Calculated properties

Within r2SCAN, Ba₂MgPtAu (P4/nmm, No. 129) is found to have an unscreened intraband plasma energy of 3.09 eV, a lowest of the three principal unscreened plasma energies of 1.55 eV, a position of the lowest plasmon resonance of 8.68 eV, a localized surface plasmon resonance quality factor −ε_1/ε_2 at 633 nm of 0.00, a percentage of solar radiation absorbed by an opaque slab of 49 % and a visible light transmittance of a 10 nm film of 38 %.
Sc₂RuPdC (P4/mmm, No. 123) was studied in r2SCAN, where its unscreened intraband plasma energy equals 5.40 eV, its lowest of the three principal unscreened plasma energies equals 4.44 eV, its position of the lowest plasmon resonance equals 9.42 eV, its localized surface plasmon resonance quality factor −ε_1/ε_2 at 633 nm equals 0.29, its percentage of solar radiation absorbed by an opaque slab equals 42 % and its visible light transmittance of a 10 nm film equals 41 %.
ordered Sr₀.₅Ca₀.₅SnP (P4mm, No. 99) was studied in r2SCAN+rVV10, where its unscreened intraband plasma energy equals 4.29 eV, its lowest of the three principal unscreened plasma energies equals 1.86 eV, its position of the lowest plasmon resonance equals 14.01 eV, its percentage of solar radiation absorbed by an opaque slab equals 54 %, its visible light transmittance of a 10 nm film equals 42 % and its hyperbolic spectral bandwidth Δ(ħω) equals 0.53 eV.
Ti₁₀Si₃As₃ (P6̄2m, No. 189) was studied in r2SCAN, where its unscreened intraband plasma energy equals 2.45 eV, its lowest of the three principal unscreened plasma energies equals 1.70 eV, its position of the lowest plasmon resonance equals 19.21 eV, its percentage of solar radiation absorbed by an opaque slab equals 45 %, its visible light transmittance of a 10 nm film equals 24 % and its hyperbolic spectral bandwidth Δ(ħω) equals 0.00 eV.
Within r2SCAN, Sc₂HfN₃ (P3̄m1, No. 164) is found to have an unscreened intraband plasma energy of 5.36 eV, a lowest of the three principal unscreened plasma energies of 4.58 eV, a position of the lowest plasmon resonance of 2.09 eV, a width of the transparent window on the high-energy side of the plasmon of 0.75 eV, a localized surface plasmon resonance quality factor −ε_1/ε_2 at 633 nm of 2.4 and a percentage of solar radiation absorbed by an opaque slab of 38 %.
Within r2SCAN, VWFe (P4/nmm, No. 129) is found to have an unscreened intraband plasma energy of 4.97 eV, a lowest of the three principal unscreened plasma energies of 4.47 eV, a position of the lowest plasmon resonance of 15.85 eV, a percentage of solar radiation absorbed by an opaque slab of 40 %, a visible light transmittance of a 10 nm film of 14 % and a hyperbolic spectral bandwidth Δ(ħω) of 0.00 eV.
Within r2SCAN, Lu5Ir2 (C2/c) is found to have an unscreened intraband plasma energy of 1.92 eV, a lowest of the three principal unscreened plasma energies of 1.60 eV, a position of the lowest plasmon resonance of 13.77 eV, a percentage of solar radiation absorbed by an opaque slab of 47 %, a visible light transmittance of a 10 nm film of 31 % and a hyperbolic spectral bandwidth Δ(ħω) of 0.00 eV.
Ta₂VCo₉ (P4/mmm, No. 123) was studied in r2SCAN, where its unscreened intraband plasma energy equals 3.66 eV, its lowest of the three principal unscreened plasma energies equals 3.01 eV, its position of the lowest plasmon resonance equals 16.58 eV, its percentage of solar radiation absorbed by an opaque slab equals 38 %, its visible light transmittance of a 10 nm film equals 9 % and its hyperbolic spectral bandwidth Δ(ħω) equals 0.00 eV.
Within r2SCAN, ordered Hf₀.₅Zr₀.₅Zn₃ (P6̄m2, No. 187) is found to have an unscreened intraband plasma energy of 4.37 eV, a lowest of the three principal unscreened plasma energies of 4.17 eV, a position of the lowest plasmon resonance of 15.20 eV, a localized surface plasmon resonance quality factor −ε_1/ε_2 at 633 nm of 0.04, a percentage of solar radiation absorbed by an opaque slab of 43 % and a visible light transmittance of a 10 nm film of 26 %.
Within r2SCAN, SrAlGe (P6̄m2, No. 187) is found to have an unscreened intraband plasma energy of 4.05 eV, a lowest of the three principal unscreened plasma energies of 3.39 eV, a position of the lowest plasmon resonance of 12.57 eV, an onset of interband transitions of 0.80 eV, a percentage of solar radiation absorbed by an opaque slab of 57 % and a visible light transmittance of a 10 nm film of 36 %.
LaMgGe2 (Pnma) was studied in r2SCAN, where its unscreened intraband plasma energy equals 2.70 eV, its lowest of the three principal unscreened plasma energies equals 1.97 eV, its position of the lowest plasmon resonance equals 13.77 eV, its percentage of solar radiation absorbed by an opaque slab equals 48 %, its visible light transmittance of a 10 nm film equals 26 % and its hyperbolic spectral bandwidth Δ(ħω) equals 0.00 eV.
MgPdPtCu (F4̄3m, No. 216) was studied in r2SCAN, where its unscreened intraband plasma energy equals 5.79 eV, its position of the lowest plasmon resonance equals 15.79 eV, its localized surface plasmon resonance quality factor −ε_1/ε_2 at 633 nm equals 0.49, its percentage of solar radiation absorbed by an opaque slab equals 36 %, its visible light transmittance of a 10 nm film equals 27 % and its mean imaginary part of the interband dielectric function from 800 to 2500 nm equals 29.
Heusler Au2ZrIn (Fm-3m) was studied in r2SCAN, where its unscreened intraband plasma energy equals 5.30 eV, its position of the lowest plasmon resonance equals 12.46 eV, its localized surface plasmon resonance quality factor −ε_1/ε_2 at 633 nm equals 0.05, its percentage of solar radiation absorbed by an opaque slab equals 42 %, its visible light transmittance of a 10 nm film equals 20 % and its mean imaginary part of the interband dielectric function from 800 to 2500 nm equals 19.
LaScPd (P4/nmm, No. 129) was studied in r2SCAN, where its unscreened intraband plasma energy equals 4.05 eV, its lowest of the three principal unscreened plasma energies equals 3.47 eV, its position of the lowest plasmon resonance equals 11.78 eV, its localized surface plasmon resonance quality factor −ε_1/ε_2 at 633 nm equals 0.22, its percentage of solar radiation absorbed by an opaque slab equals 43 % and its visible light transmittance of a 10 nm film equals 30 %.
Within r2SCAN, LaNi₄As₃ (P4/mmm, No. 123) is found to have an unscreened intraband plasma energy of 4.13 eV, a lowest of the three principal unscreened plasma energies of 3.27 eV, a position of the lowest plasmon resonance of 15.92 eV, a localized surface plasmon resonance quality factor −ε_1/ε_2 at 633 nm of 0.18, a percentage of solar radiation absorbed by an opaque slab of 42 % and a visible light transmittance of a 10 nm film of 34 %.
Within r2SCAN, YPdCuSi₂ (I4̄m2, No. 119) is found to have an unscreened intraband plasma energy of 5.53 eV, a lowest of the three principal unscreened plasma energies of 5.04 eV, a position of the lowest plasmon resonance of 15.84 eV, a localized surface plasmon resonance quality factor −ε_1/ε_2 at 633 nm of 0.15, a percentage of solar radiation absorbed by an opaque slab of 44 % and a visible light transmittance of a 10 nm film of 37 %.
Within r2SCAN, MgIrBi (F-43m) is found to have an unscreened intraband plasma energy of 5.63 eV, a position of the lowest plasmon resonance of 14.34 eV, a localized surface plasmon resonance quality factor −ε_1/ε_2 at 633 nm of 0.22, a percentage of solar radiation absorbed by an opaque slab of 41 %, a visible light transmittance of a 10 nm film of 32 % and a mean imaginary part of the interband dielectric function from 800 to 2500 nm of 21.
PdCu₂Ga₃ (Pmc2₁, No. 26) was studied in r2SCAN, where its unscreened intraband plasma energy equals 5.62 eV, its lowest of the three principal unscreened plasma energies equals 4.46 eV, its position of the lowest plasmon resonance equals 14.86 eV, its localized surface plasmon resonance quality factor −ε_1/ε_2 at 633 nm equals 0.29, its percentage of solar radiation absorbed by an opaque slab equals 31 % and its visible light transmittance of a 10 nm film equals 19 %.
LiPdPtGa (I4̄m2, No. 119) was studied in r2SCAN, where its unscreened intraband plasma energy equals 6.96 eV, its lowest of the three principal unscreened plasma energies equals 5.90 eV, its position of the lowest plasmon resonance equals 17.63 eV, its localized surface plasmon resonance quality factor −ε_1/ε_2 at 633 nm equals 0.59, its percentage of solar radiation absorbed by an opaque slab equals 32 % and its visible light transmittance of a 10 nm film equals 31 %.
SrZn₂Ge₂ (C2/m, No. 12) was studied in r2SCAN, where its unscreened intraband plasma energy equals 1.74 eV, its position of the lowest plasmon resonance equals 13.84 eV, its percentage of solar radiation absorbed by an opaque slab equals 45 %, its visible light transmittance of a 10 nm film equals 18 %, its hyperbolic spectral bandwidth Δ(ħω) equals 0.00 eV and its mean imaginary part of the interband dielectric function from 800 to 2500 nm equals 26.
ZrNi₄Al (F4̄3m, No. 216) was studied in r2SCAN, where its unscreened intraband plasma energy equals 3.18 eV, its position of the lowest plasmon resonance equals 15.77 eV, its localized surface plasmon resonance quality factor −ε_1/ε_2 at 633 nm equals 0.19, its percentage of solar radiation absorbed by an opaque slab equals 38 %, its visible light transmittance of a 10 nm film equals 24 % and its mean imaginary part of the interband dielectric function from 800 to 2500 nm equals 49.
CeCoIn₅ (P4/mmm, No. 123) was studied in r2SCAN, where its unscreened intraband plasma energy equals 2.97 eV, its lowest of the three principal unscreened plasma energies equals 2.70 eV, its position of the lowest plasmon resonance equals 12.42 eV, its localized surface plasmon resonance quality factor −ε_1/ε_2 at 633 nm equals 0.06, its percentage of solar radiation absorbed by an opaque slab equals 39 % and its visible light transmittance of a 10 nm film equals 18 %.
Mg₈Rh₂Ga (C2/m, No. 12) was studied in r2SCAN, where its unscreened intraband plasma energy equals 4.02 eV, its lowest of the three principal unscreened plasma energies equals 3.58 eV, its position of the lowest plasmon resonance equals 12.92 eV, its localized surface plasmon resonance quality factor −ε_1/ε_2 at 633 nm equals 0.41, its percentage of solar radiation absorbed by an opaque slab equals 33 % and its visible light transmittance of a 10 nm film equals 19 %.
La₂NiAg (P2₁/m, No. 11) was studied in r2SCAN, where its unscreened intraband plasma energy equals 3.38 eV, its lowest of the three principal unscreened plasma energies equals 2.71 eV, its position of the lowest plasmon resonance equals 11.11 eV, its localized surface plasmon resonance quality factor −ε_1/ε_2 at 633 nm equals 0.28, its percentage of solar radiation absorbed by an opaque slab equals 39 % and its visible light transmittance of a 10 nm film equals 28 %.